compound, space group, system, theory, remark, result, observed
Zn3TeO6, R3, -, DFT (PBEsol), -, theoretical density 6.463 g cm⁻³; average nearest-neighbor distance ⟨dNN⟩ 1.969 angstrom; lattice parameter a 5.204 angstrom; lattice parameter c 13.79 angstrom; average nearest-neighbor distance at the 6-coordinate Zn site 2.134 angstrom, -
Ni2PtRuGe4, Pm, biaxially strained by +1.2% in the (001) plane, DFT (PBEsol), -, lattice parameter a 5.434 angstrom; lattice constant b 3.588 angstrom; lattice parameter c 5.985 angstrom; theoretical density 10.02 g cm⁻³; average nearest-neighbor distance ⟨dNN⟩ 2.411 angstrom; min. Ni–1NN distance 2.407 angstrom, -
Zr3Hf4N7, R-3m, -, DFT (r2SCAN), -, lattice parameter a 3.209 angstrom; lattice parameter c 55.33 angstrom; theoretical density 10.96 g cm⁻³; average nearest-neighbor distance ⟨dNN⟩ 2.250 angstrom; min. Hf–1NN distance 2.218 angstrom; largest Hf–ligand distance in the first coordination shell 2.278 angstrom, -
HgCdSeTe, P3m1, -, DFT (PBE), -, formation enthalpy -0.36 eV atom⁻¹, -
Si5Ge3, P-43m, "ε_[110] = -1.5%, uniaxial", DFT (PBEsol), -, lowest Γ-point phonon frequency excluding acoustic modes (imaginary reported as negative) 90.53 cm-1, -
ScB5P6, Amm2, -, GFN1-xTB (tight binding), -, mean atomic volume 15.4 A^3/atom, -
hcp Sm, P63/mmc, -, DFT (PBEsol), -, theoretical density 7.248 g cm⁻³; average nearest-neighbor distance ⟨dNN⟩ 3.639 angstrom; lattice parameter a 3.666 angstrom; lattice parameter c 5.919 angstrom; average nearest-neighbor distance at the 12-coordinate Sm site 3.652 angstrom, "density 7.352 g/cm³ (β, close-packed hexagonal, 723 K), a = 3.663, c = 5.845 Å (β, hcp, phase stable above 734 C)"
NiClI, R3m, at 2 gigapascals, PBE+D3(BJ), -, change in cell volume -6.350 %, -
NiFe2, I4/mmm, biaxially strained by +1.6% in the (001) plane, DFT (PBEsol), -, computed band gap 0.00 eV, -
AgW, Pm-3m, -, r2SCAN+rVV10, -, formation enthalpy 1.28 eV atom⁻¹, -
AlInCu2O4, P2/m, biaxially strained by -1.6% in the (001) plane, hybrid DFT (HSE06), -, computed Eg^dir 2.525 eV, -
Cu3MgO4, P-43m, -, DFT (PBE), doubtful, spin polarization near EF -43.68 %, -